Computed values

[DFT (PBEsol)] monoclinic ordered PbSn2S1.5Se1.5 (P2/m, #10): unit-cell edge length a = 7.236 Å, b = 4.176 Å, unit cell dimension c = 10.21 Å, crystal density = 6.577 g/cm^3, mean nearest-neighbor separation = 2.938 Å, lattice angle β of the conventional cell = 90.04 deg
[DFT (PBE)] Er2CoGe2 (C2/m): unit-cell edge length a = 10.34 Å, b = 4.169 Å, unit cell dimension c = 10.11 Å, lattice angle β of the conventional cell = 117.4 deg
[r2SCAN meta-GGA] orthorhombic CoNi3Ge2Si2 (Pmm2, #25), -1.2% uniaxial strain along [010]: unit-cell edge length a = 3.134 Å, b = 3.244 Å, unit cell dimension c = 18.93 Å, crystal density = 7.530 g/cm^3, mean nearest-neighbor separation = 2.332 Å, shortest Ni–X distance (X in the first shell) = 2.258 Å
[DFT (PBEsol)] Zr3TiO8 (I-42m), -1% biaxial strain in the (110) plane: unit-cell edge length a = 5.036 Å, unit cell dimension c = 10.28 Å, crystal density = 5.729 g/cm^3, mean nearest-neighbor separation = 1.978 Å, shortest O–X distance (X in the first shell) = 1.845 Å, largest O–ligand distance in the first coordination shell = 2.198 Å
[DFT (PBEsol)] tetragonal LuTaO4 (P-4m2, #115), at 4.5 GPa: unit-cell edge length a = 3.508 Å, unit cell dimension c = 5.171 Å, crystal density = 10.96 g/cm^3, mean nearest-neighbor separation = 2.065 Å, average Lu-site bond length (8 nearest neighbors) = 2.247 Å; vs experimental value: LuTaO4 (phase not stated) at ambient pressure: density = 9.75 g/cm³
[DFT (PBEsol)] orthorhombic ordered SrZr0.5Ti0.5O3 (Amm2, #38), at 4 GPa: unit-cell edge length a = 7.892 Å, b = 5.681 Å, unit cell dimension c = 5.724 Å, crystal density = 5.310 g/cm^3, mean nearest-neighbor separation = 2.058 Å, shortest Sr–X distance (X in the first shell) = 2.616 Å
[DFT (PBEsol)] monoclinic Pt3CoSi4 (P2_1/m, #11): unit-cell edge length a = 5.389 Å, b = 3.518 Å, unit cell dimension c = 11.80 Å, crystal density = 11.23 g/cm^3, mean nearest-neighbor separation = 2.357 Å, lattice angle β of the conventional cell = 90.21 deg
[PBE+U] Mn5SbCo2O12 (C2/m): unit-cell edge length a = 10.58 Å, b = 7.435 Å, unit cell dimension c = 7.486 Å, lattice angle β of the conventional cell = 134.8 deg
[PBE+U] AuCoAsO4 (P21/c): unit-cell edge length a = 10.45 Å, b = 5.109 Å, unit cell dimension c = 10.05 Å, lattice angle β of the conventional cell = 117.3 deg
[DFT (PBEsol)] orthorhombic ordered AlP0.25As0.75 (Pmm2, #25): unit-cell edge length a = 3.982 Å, b = 7.965 Å, unit cell dimension c = 5.618 Å, crystal density = 3.389 g/cm^3, mean nearest-neighbor separation = 2.417 Å, shortest As–X distance (X in the first shell) = 2.450 Å
[DFT (PBE)] monoclinic Ni2Cu9In9 (P2/m, #10): unit-cell edge length a = 7.310 Å, b = 4.361 Å, unit cell dimension c = 10.66 Å, lattice angle β of the conventional cell = 90.50 deg
[PBE+D3(BJ)] monoclinic BiSb3Te6 (Cm, #8), +3% biaxial strain in the (100) plane: unit-cell edge length a = 14.81 Å, b = 4.386 Å, unit cell dimension c = 9.961 Å, crystal density = 6.922 g/cm^3, mean nearest-neighbor separation = 2.914 Å, shortest Sb–X distance (X in the first shell) = 2.866 Å